According to DFT (r2SCAN), a C(O)-V(O) pair in monoclinic HfO2 (charge state +4, on 4-fold and 3-fold coordinated O sites, C1 symmetry) has a mean distance from C to 2 O neighbours (for the defect's C) of 1.502 Å and a net spin moment of 0 μB.